First-principles data

Calculations on the Sc(Al) defect in α-Al₂O₃ in R-3c, No. 167 (most stable geometry for each charge state) with DD-r2SCAN (remark: not checked against measurements) yield a relaxation volume of the defect with charge 0 of 7.8 Å3, a slope of the defect formation energy versus biaxial strain in the (001) plane (tensile positive) for charge state 0 of -240 meV/% and a strain derivative of the defect formation energy under uniaxial tension along [100], charge state 0 of -85 meV/%.
With r2SCAN, we obtain for F trapped at a vacancy of N in Ta4N5 in I4/m (the lowest of the inequivalent N sites, F next to 4 Ta and 12 N) (remark: rough, from a coarse k-mesh) a trace of the relaxation volume tensor of 6.9 Å3.
With DD-r2SCAN, we obtain for a N(O)-Al(Mg) pair in MgO (most stable geometry for each charge state) (remark: not checked against measurements) a trace of the relaxation volume tensor for q = +1, EF at the VBM of -0.6 Å3 and a defect relaxation volume in charge state +1 at EF = E_CBM of 9.8 Å3.
Calculations on Zr on Ta's site next to a vacancy of Ta in Ta in Im-3m (in the lowest form on its migration path) with RPBE (remark: the same calculation in PBEsol missed its lab check) yield a trace of the relaxation volume tensor of -4.3 Å3.